Computed values

- bare Mo(110), F atom (bonded to Ta) of intact adsorbed TaF5, coverage 0.89 per nm²: r²SCAN+rVV10 (remark: partly dissociated, with a bond stretched by over 18%) d(F–Ta) 1.87 angstrom, vertical distance above the highest heavy atom of the adsorbate-free surface 3.7 angstrom
- bare TiN(100) surface, F atom (bonded to Ta) of intact adsorbed TaF5, θ = 0.86 nm⁻²: r²SCAN+rVV10 d(F–Ta) 1.90 angstrom, vertical distance above the highest heavy atom of the adsorbate-free surface 4.0 angstrom